We ran ωB97M-V/SMD//B3LYP-D4 with no outer waters on [La(SO4)(H2O)7]+ (solvent: water) (capped square antiprismatic, singlet, ligand bound by 2 sulfuryl O; ligand, in any protonation state: sulfate) and found that its lowest Wiberg bond order from La to the ligand's sulfuryl O is 0.29, its highest Wiberg bond order from La to the ligand's sulfuryl O is 0.31, its La–O_w Wiberg bond index (min) is 0.24 and its largest La–water Wiberg bond order is 0.25.